Simulation summary

Q: What does r²SCAN-D4//ωB97X-D3(BJ) give for the gas-phase ion-pair formation e⁻ + MnCp(CO)2(PH3) → Mn(CO)2(PH3)⁺ + Cp⁻ + e⁻ (remark: not checked against measurements; the double hybrid and the other functionals disagree)?
A: The 0 K thermochemical threshold energy is 9.35 eV.

Q: What does CCSD(T)//ωB97X-D3(BJ) give for the gas-phase ion-pair formation e⁻ + SiH3(NMe2) → SiH3⁻ + NMe2⁺ (rearranged) + e⁻ (remark: not checked against measurements)?
A: The 0 K thermochemical threshold energy is 8.19 eV.

Q: What does CCSD(T)//ωB97X-D3(BJ) give for the gas-phase dissociative ionization e⁻ + Co(MeCp)H → CoH⁺ + MeCp + 2 e⁻ (remark: not checked against measurements)?
A: The 0 K thermochemical threshold energy is 11.52 eV.

Task: estimate the CCSD(T)//ωB97X-D3(BJ) result for the gas-phase ion-pair formation e⁻ + SiMe3(OAc) → SiMe3⁺ + OAc⁻ + e⁻ (remark: not checked against measurements).
Answer: 0 K thermochemical threshold energy 8.36 eV